## AgMg5 (space group No. 140)
PET-MAD-S 1.6 (machine-learned potential) results
lowest zone-center optical phonon frequency (negative if imaginary): 75.12 cm-1